DFT results

CClN (Pmmn), on the lattice of CBrN by HSE06+D3 → electron band mass 0.75 mₑ
CaBi2S4 (R-3m) by r2SCAN+D3(BJ) → electron band mass 0.31 mₑ